| Formula | Space group | Theory | Remark | Enthalpy of formation [eV per atom] |
|---|---|---|---|---|
| Al₂CTe | No. 122 | SCAN | doubtful: it includes the strain energy of another functional's geometry | -0.26 |